Calculated properties

4H-SiC(000-1), with one H on each top C atom, recoil ejection of CH from the surface, kick along the outward normal to the group CH as a whole, which has 3 C-Si bonds to the surface and whose C lies 1.10 Å below the highest atom, 0.98 nm² cell at 0 K / DFT-r2SCAN / mean length of its C-Si bonds to the surface (before the kick): 1.87 Å / C-H bond length within the group (before the kick): 1.10 Å / net Bader charge on the group before the kick: -2.06 e